First-principles data

crystal	symmetry	functional	energy of formation [eV per atom]
CsGaSeTe	Pmm2, no. 25	DFT-PBE	-0.63
SnSi4Ge5	R3m	PET-OMat-S (machine-learned potential)	0.07